ZrTiMn4 (P-3m1), (10-10) surface, 12.4 Å film by HSE => mean density of states in a window of roughly ±0.2 eV centred on E_F 0.598 states/eV per atom